Q: What does dielectric-dependent PBE0 give for an amorphous Ti0.6Sc0.4O1.8 gate dielectric on InAs (remark: a learned potential made the glass; this method failed its lab check)?
A: The calculated energy gap of the insulator is 4.948 eV.

Q: What does dielectric-dependent PBE0 give for amorphous Ta0.7Ti0.3O2.35 on monolayer MoS2 (remark: a learned potential made the glass; this method failed its lab check)?
A: The calculated energy gap of the insulator is 5.198 eV.